PET-MAD, on structures that it relaxed and DFT didn't gives the (112) surface of Y2Ge5 (Pmmn, No. 59) (remark: on (112), O next to Y, H to Ge) an energy of H2O's fragments side by side by a learned potential, which relaxed the structures of -1.28 eV.